{"formula": "ferroelectric LiNbO3", "sg": "R3c", "case": "+0.8% uniaxial strain along [11-20]", "xc": "DFT-PBE", "minimum optical phonon frequency ω_min at the Γ point (imaginary modes negative) [cm⁻¹]": 141.0}
{"formula": "GaInBN3", "sg": "P3m1", "xc": "PET-MAD-S 1.6 (machine-learned potential)", "V/N [Å³/atom]": 10.9}
{"formula": "ordered Ga₀.₆₂₅Al₀.₃₇₅Se", "sg": "P3m1", "case": "-1% biaxial strain in the (0001) plane", "xc": "r²SCAN+D3(BJ)", "a-axis length [Å]": 3.712, "unit-cell edge length c [Å]": 32.55, "theoretical density [g/cc]": 4.537, "mean nearest-neighbour (NN) spacing [Å]": 2.438, "d_min(Al–first shell) [Å]": 2.429, "distance from Al to its farthest first-shell neighbor [Å]": 2.483}
{"formula": "ordered W₀.₅Mo₀.₅N", "sg": "P-3m1", "xc": "DFT-PBEsol", "remark": "doubtful: the cells may differ in a second way, such as a distortion that only some of them made, so their differences needn't come from the stated change", "electronic density of states near the Fermi level (within about 0.4 eV) [states/eV per atom]": 0.459, "E − E(Cm ordering) [meV per atom]": 9.421}
{"formula": "Al₂C₄Ti₃V₃", "sg": "P3m1", "xc": "MACE-MPA-0 (machine-learned potential)", "shear modulus (VRH average) [GPa]": 127.4, "VRH-averaged elastic modulus E [GPa]": 314.9, "elastic tensor component C11 [GPa]": 376.1, "elastic tensor component C12 [GPa]": 121.8, "elastic tensor component C13 [GPa]": 115.9, "elastic tensor component C33 [GPa]": 334.2}
{"formula": "ordered Zn₀.₅Cd₀.₅SnO₃", "sg": "Cm", "xc": "SevenNet-l3i5 (machine-learned potential)", "shear modulus (VRH average) [GPa]": 29.11, "VRH-averaged elastic modulus E [GPa]": 74.47, "Poisson's ratio νH in the Hill approximation": 0.279, "polycrystalline longitudinal elastic wave velocity vl [km/s]": 3.956, "transverse sound velocity vt of the polycrystalline aggregate [km/s]": 2.189, "Debye temperature derived from elastic moduli [K]": 301.4}
{"formula": "KScZr2O6", "sg": "Pmm2", "xc": "DFT (LDA)", "remark": "doubtful: it includes the strain energy of another functional's geometry", "formation energy per atom [eV/atom]": -3.34}
{"formula": "chromium niobate", "sg": "I-4m2", "case": "+1% biaxial strain in the (001) plane", "xc": "DFT-PBEsol", "electronic density of states near the Fermi level (within about 0.2 eV) [states/eV per atom]": 0.128, "spin polarization near the Fermi level [%]": 68.22, "maximum local spin moment [Bohr magnetons]": 2.329, "strain energy [meV per atom]": 2.555, "average in-plane normal stress (+ tensile, − compressive) [GPa]": 3.674}
{"formula": "SrIr2", "sg": "Fd-3m", "case": "-1% biaxial strain in the (001) plane", "xc": "DFT-PBEsol", "V/N [Å³/atom]": 18.5}
{"formula": "zirconium silicon telluride", "sg": "P4/nmm", "xc": "DFT (LDA)", "remark": "without LO-TO splitting", "top zone-centre optical mode [cm⁻¹]": 340}
{"formula": "IrPt3Si4", "sg": "Pm", "xc": "DFT (r2SCAN)", "V/N [Å³/atom]": 14.8}
{"formula": "ErNi4Ag", "sg": "F-43m", "case": "-1.5% biaxial strain in the (001) plane", "xc": "PET-OMat-S (machine-learned potential)", "V/N [Å³/atom]": 13.7}
{"formula": "Hg3Zn", "sg": "I4/mmm", "xc": "DFT (r2SCAN)", "electronic density of states near the Fermi level (within about 0.2 eV) [states/eV per atom]": 0.295}
{"formula": "B₂FeRu₅Zr₂", "sg": "P4/mbm", "xc": "DFT-PBE", "a-axis length [Å]": 9.316, "unit-cell edge length c [Å]": 3.077}
{"formula": "δ2-molybdenum mononitride", "xc": "DFT-PBEsol", "electronic density of states near the Fermi level (within about 0.2 eV) [states/eV per atom]": 0.484, "average Fermi velocity [10⁵ m/s]": 6.885}
{"formula": "Sr2ZrPbO6", "sg": "Fm-3m", "xc": "DFT-PBEsol", "theoretical E_gap [eV]": 2.72}
{"formula": "ordered VW₀.₅Mo₀.₅Se₄", "sg": "P-6m2", "case": "on the lattice of V2WMoS8", "xc": "rev-vdW-DF2", "electronic density of states near the Fermi level (within about 0.4 eV) [states/eV per atom]": 0.399, "spin polarization near the Fermi level [%]": -6.52, "maximum local spin moment [Bohr magnetons]": 0.389}
{"formula": "GeNiPd", "sg": "P6₃/mmc", "xc": "MACE-MPA-0 (machine-learned potential)", "formation energy per atom [eV/atom]": -0.24}
{"formula": "AgK₂Se₄V", "sg": "Fddd", "case": "-1% biaxial strain in the (001) plane", "xc": "DFT-PBEsol", "theoretical Eg (direct) [eV]": 1.039}
{"formula": "Co₇Pd₆Pt", "sg": "P4/mmm", "case": "at 16 GPa", "xc": "DFT-PBEsol", "a-axis length [Å]": 2.580, "unit-cell edge length c [Å]": 25.09, "theoretical density [g/cc]": 12.39, "mean nearest-neighbour (NN) spacing [Å]": 2.555, "d_min(Co–first shell) [Å]": 2.551, "distance from Co to its farthest first-shell neighbor [Å]": 2.580}
{"formula": "GeN₄Si₂", "sg": "Cc", "case": "-1.5% biaxial strain in the (001) plane", "xc": "DFT-PBEsol", "strain energy [meV per atom]": 7.555, "average in-plane normal stress (+ tensile, − compressive) [GPa]": -7.910}
{"formula": "CGeSn₂", "sg": "P3m1", "xc": "DFT-PBE", "formation energy per atom [eV/atom]": 0.65}
{"formula": "ordered In₀.₂Ga₀.₄Al₀.₄P", "sg": "Cm", "xc": "PET-MAD-S 1.6+D3(BJ) (machine-learned potential)", "Debye temperature derived from elastic moduli [K]": 419.3}
{"formula": "ordered WS₁.₂₅Se₀.₇₅", "sg": "Pm", "case": "Pm order with 35% unlike pairs", "xc": "SCAN", "remark": "doubtful: it includes the strain energy of another functional's geometry", "formation energy per atom [eV/atom]": -0.71}